Computed values

Q: What does r2SCAN meta-GGA give for NpLuO4 (No. 166)?
A: The magnitude of the Np spin magnetic moment with spin-orbit coupling is 1.70 Bohr magnetons and the net spin magnetisation including spin-orbit coupling is 1.90 μB per formula unit.

Task: estimate the r2SCAN meta-GGA result for Sc4CaO6 (No. 63).
Answer: CIE 1976 lightness 68, a* (CIELAB colour) 27, CIELAB b* 83 and chroma (C*_ab) 87

Task: estimate the r2SCAN+U result for NpInCs2Br6 (No. 59).
Answer: NN Np–Br separation 2.87 Å, NN In–Br separation 3.19 Å and NN Cs–Br separation 3.70 Å

Q: What does HSE06 hybrid DFT give for ZrCoSr2O6 (No. 225)?
A: The calculated energy band gap is 2.35 eV.

Q: What does r2SCAN meta-GGA give for Au2LaCa (No. 11)?
A: The free-carrier plasma frequency is 3.28 eV, the root mean square (RMS) electron velocity on the Fermi surface is 3.89 ×10⁵ m/s, the ρ_0 × λ is 19.3 ×10⁻¹⁶ Ω m², the smallest principal plasma frequency is 3.00 eV, the Drude plasma energy (maximum over directions) is 3.46 eV and the resistivity–mean free path product along the best axis is 17.1 ×10⁻¹⁶ Ω m².

Task: estimate the r2SCAN meta-GGA result for Ga5CoTi (No. 123).
Answer: ρλ figure of merit along the worst transport axis 21.5 ×10⁻¹⁶ Ω m²

Q: What does r2SCAN meta-GGA give for MnNiTe (No. 216)?
A: The magnetic polarization J is 1.08 T and the Fermi-level spin polarization is 63 %.

Task: estimate the HSE06 hybrid DFT result for K2MnI2Br2 (C2/m).
Answer: calculated lowest direct bandgap 4.30 eV and calculated band gap including spin-orbit coupling 4.04 eV

Task: estimate the r2SCAN meta-GGA result for Ni2ScTh2 (No. 127).
Answer: free-carrier plasma frequency 3.45 eV, root mean square (RMS) electron velocity on the Fermi surface 3.44 ×10⁵ m/s, ρ_0 × λ 15.4 ×10⁻¹⁶ Ω m², smallest principal plasma frequency 2.99 eV, Drude plasma energy (maximum over directions) 4.21 eV and resistivity–mean free path product along the best axis 11.0 ×10⁻¹⁶ Ω m²

Task: estimate the r2SCAN meta-GGA result for Sr3PdIn (C2/m).
Answer: total magnetic moment per atom 0.00 μB per atom

Q: What does r2SCAN+rVV10 give for MnH2S2 (C2/m)?
A: The average Mn Bader charge is 1.34 e, the average H Bader charge is 0.00 e and the average S Bader charge is -0.67 e.

Task: estimate the r2SCAN meta-GGA result for NbV2Ir (P42/mmc).
Answer: unscreened Drude plasma frequency ħω_p 3.94 eV, minimum Drude plasma frequency over polarization directions 3.84 eV, lowest bulk plasmon energy 16.56 eV, plasmonic figure of merit −ε′/ε″ at 633 nm 0.12, percentage of solar radiation absorbed by an opaque slab 34 % and visible transmittance T_vis at a film thickness of 10 nm 11 %

Q: What does r2SCAN+U give for FeBiO4 (No. 109)?
A: The 2p orbital population per O atom (occupied states) is 5.0 and the oxygen 2p band centre (filled states only, valence band top at zero) is -2.48 eV.

Q: What does r2SCAN meta-GGA give for HgIn4SnS8 (R3m)?
A: The ε_2^inter(0.5 eV) is 0.91, the ε_2^inter(0.75 eV) is 1.5, the ε_2^inter(1 eV) is 1.2, the ε_2^inter(1.25 eV) is 1.2, the ε_2^inter(1.5 eV) is 1.6 and the ε_2^inter(2 eV) is 0.66.

Q: What does r2SCAN+rVV10 give for ZrPu3K4Se8 (No. 166)?
A: The 3p orbital population per K atom (occupied states) is 6.0, the band center ε_3p − E_F of occupied K states is -15.05 eV, the 6d orbital population per Pu atom (occupied states) is 2.0, the 5f orbital population per Pu atom (occupied states) is 5.4, the band center ε_5f − E_F of occupied Pu states is -1.06 eV and the 4d orbital population per Zr atom (occupied states) is 2.6.

Task: estimate the r2SCAN + SOC result for Be3P2O8 (No. 15).
Answer: r²SCAN bandgap including SOC 7.39 eV

Task: estimate the r2SCAN shifted to the HSE06 gap result for IrMg2H5 (No. 107).
Answer: RI (long-wavelength limit) 2.39, optical dielectric constant 5.72, n(589 nm) 2.54, long-wavelength refractive-index anisotropy 0.229, birefringence Δn at 589 nm 0.327 and direct-transition absorption onset at α = 1 × 10⁴ cm⁻¹ 3.10 eV

Task: estimate the r2SCAN+rVV10 result for C20H15BrO3S (No. 4).
Answer: E_hull 237 meV atom⁻¹, cohesive energy E_c 5.15 eV atom⁻¹ and mass density 1.67 g/cc

Q: What does r2SCAN + SOC give for SnMgLi2Br6 (No. 146)?
A: The spin splitting ΔE_VB is 55 meV, the SOC-induced conduction-band spin splitting is 11 meV and the SOC-induced spin-splitting parameter α (conduction band) is 0.13 eV Å.

Q: What does r2SCAN meta-GGA give for Bi2PbCaO6 (No. 146)?
A: The ab-plane effective electron mass is 7.1 mₑ and the effective mass of electrons along the crystallographic c axis is 8.4 mₑ.

Task: estimate the r2SCAN+rVV10 result for La2AgAlSe5 (Cmc21).
Answer: E_hull 32 meV atom⁻¹, cohesive energy E_c 4.81 eV atom⁻¹ and mass density 6.04 g/cc

Task: estimate the r2SCAN meta-GGA result for RhNi2Ge (No. 69).
Answer: ρλ figure of merit along the worst transport axis 29.4 ×10⁻¹⁶ Ω m² and spin polarization of the current 9 %

Q: What does r2SCAN meta-GGA give for VLiNa2O4 (No. 31)?
A: The principal EFG component V_zz at the Na site is -1.14 ×10²¹ V/m², the EFG asymmetry (Na) is 0.32, the absolute value of eQV_zz/h at the sodium nucleus is 2.87 MHz, the highest Na NQR frequency is 1.46 MHz, the principal EFG component V_zz at the Li site is 0.066 ×10²¹ V/m² and the EFG asymmetry (Li) is 0.31.

Task: estimate the HSE06 hybrid DFT result for FeNaFr2F6 (No. 225).
Answer: maximum magnitude of the atomic-sphere moment μ(Fe) 4.14 Bohr magnetons